Computed values

r2SCAN gives PdPtGe2 in Pmn21 an average QTAIM charge of Pd of -0.30 e, an average QTAIM charge of Pt of -0.70 e and an average QTAIM charge of Ge of 0.50 e. r²SCAN+rVV10 gives C16H12Cl2CoN8 in P-1 an average QTAIM charge of Co of 1.44 e, an average QTAIM charge of C of 0.59 e, an average QTAIM charge of N of -1.42 e, an average QTAIM charge of H of 0.09 e and an average QTAIM charge of Cl of -0.29 e. r²SCAN+rVV10 gives CH2N6O2 in P-1 an average QTAIM charge of C of 1.72 e, an average QTAIM charge of H of 0.52 e, an average QTAIM charge of O of -0.53 e and an average QTAIM charge of N of -0.28 e. r²SCAN+rVV10 predicts that Y2AgSe in R-3m has an average QTAIM charge of Y of 1.70 e, an average QTAIM charge of Ag of -1.80 e and an average QTAIM charge of Se of -1.59 e. r²SCAN+U predicts that OsFeCsO6 in P312 has an average QTAIM charge of Cs of 0.94 e, an average QTAIM charge of Fe of 1.94 e, an average QTAIM charge of Os of 2.93 e and an average QTAIM charge of O of -0.97 e. r²SCAN+rVV10 gives Re3CsS4Br2 in P21/c an average QTAIM charge of Cs of 0.86 e, an average QTAIM charge of Re of 0.99 e, an average QTAIM charge of S of -0.68 e and an average QTAIM charge of Br of -0.56 e. r2SCAN predicts that La2OSeF2 in P63/m has an average QTAIM charge of La of 2.14 e, an average QTAIM charge of O of -1.35 e, an average QTAIM charge of Se of -1.30 e and an average QTAIM charge of F of -0.82 e. r2SCAN gives SrSnS2O8 in P-3 an average QTAIM charge of Sr of 1.73 e, an average QTAIM charge of Sn of 1.64 e, an average QTAIM charge of S of 4.07 e and an average QTAIM charge of O of -1.44 e. r²SCAN+U gives USr2Rb3O6 in C2/m an average QTAIM charge of Rb of 0.81 e, an average QTAIM charge of Sr of 1.57 e, an average QTAIM charge of U of 2.71 e and an average QTAIM charge of O of -1.38 e. r2SCAN gives CrPd12Pt3 in P4/mmm an average QTAIM charge of Cr of 1.05 e, an average QTAIM charge of Pd of -0.03 e and an average QTAIM charge of Pt of -0.23 e. r2SCAN predicts that Ni5Sr2Ge4 in C2/m has an average QTAIM charge of Sr of 1.39 e, an average QTAIM charge of Ni of -0.25 e and an average QTAIM charge of Ge of -0.38 e. r²SCAN+U predicts that Fe5P6O22 in P21 has an average QTAIM charge of Fe of 1.94 e, an average QTAIM charge of P of 3.89 e and an average QTAIM charge of O of -1.50 e.